Formula; Space group; System; Theory; Remark; Result
alpha-aluminum(III) oxide; R-3c, #167; Ga_Al–C_O complex, charge -2, C1 symmetry, local vibrational mode: the highest of 2; PBEsol at r2SCAN's lattice; "its lab check passed, but had no case like this; the structure may be metastable in r2SCAN"; harm. freq. 990 cm-1
otherwise H-covered Si(110); -; band of the bend of SiH bonded to three Si (6 modes per cell) at the reacting site after the step AsH3(g) → AsH2* + H* (at two bonded surface atoms (bare Si and bare Si)), 1.3 nm² cell; DFT (PBEsol); the product may have lower forms; harmonic freq. (intensity-weighted avg.) 591 cm-1